First-principles data

With DFT (PBEsol), we obtain for a neutral Pd vacancy in MnP-type PdSi (Pnma) (32-atom cell) a mean density of states in a window of roughly ±0.4 eV centred on EF of 0.283 states/eV per atom.
With DFT (r2SCAN), we obtain for the (101) surface of LaMn2Si2 (I4/mmm) (3.7 Å film) a WF of 4.69 eV.
Calculations on the (010) surface plane of TaNbAsP (Pc, No. 7) (4.8 Å film) with DFT (PBE) yield an E_surf of 1.64 J m⁻².
Calculations on pyrophanite (MnTiO3) (R-3) with DFT (PBE) yield a calculated max. energy gap near EF of 1.262 eV and a calculated energy gap between occupied and unoccupied states of 1.262 eV.
Calculations on the (010) surface plane of CaZnF4 (Cmmm, No. 65) (3.5 Å film) with PBE0@PBE yield a calculated energy band gap of 6.70 eV.
Calculations on a neutral H interstitial in Nb5Sb4 (I4/m) (27-atom cell) with DFT (PBE) yield a maximum change in position of a host atom of 0.072 Å.
With PET-OMat-S (machine-learned potential), we obtain for Sc2AlN3 (P-3m1, No. 164) an average volume per atom of 10.5 Å^3/atom.
Calculations on Br_{Se} in MoSeTe (P-6m2, No. 187) (1 in 8) with PBE+D3(BJ) yield a substitutional energy of 0.97 eV.